Task: estimate the r2SCAN+rVV10 result for LiPbIrH6 (space group F-43m, No. 216).
Answer: CBM effective mass 0.47 m₀

Q: What does r²SCAN give for SrCoO6Cl (space group P312) (remark: doubtful)?
A: The CBM effective mass is 1.22 m₀.

Task: estimate the r2SCAN+D3(BJ) result for Ca2HgO2Cl2 (space group C2/m).
Answer: CBM effective mass 0.64 m₀

Q: What does PBEsol give for SrHg3F8 (space group Pm-3m)?
A: The CBM effective mass is 0.38 m₀.

Task: estimate the r²SCAN result for Sn2GeSi7 (space group R3m) (remark: doubtful: the gap is so narrow that the bands may be inverted).
Answer: CBM effective mass 0.31 m₀

Task: estimate the r2SCAN-L result for CdZn5S5Se (space group P3m1, No. 156).
Answer: CBM effective mass 0.18 m₀

Task: estimate the r2SCAN+D3(BJ) result for Cd2Al2Se5 (space group P-3m1, No. 164).
Answer: CBM effective mass 0.16 m₀

Q: What does optB86b-vdW give for Li2NaTa3O9 (space group P-3m1, No. 164)?
A: The CBM effective mass is 0.43 m₀.

Q: What does LDA give for SiGe3N4 (space group Pm, No. 6)?
A: The CBM effective mass is 0.45 m₀.

Task: estimate the mBEEF result for Sr2AgAuAsPO8 (space group Amm2, No. 38).
Answer: CBM effective mass 0.42 m₀

Q: What does AM05 give for Ba6Se3Te2S (space group C2/m, No. 12) (remark: doubtful)?
A: The CBM effective mass is 0.42 m₀.

Q: What does vdW-DF-C09 give for Mg2CdZnS4 (space group Cm, No. 8)?
A: The CBM effective mass is 0.20 m₀.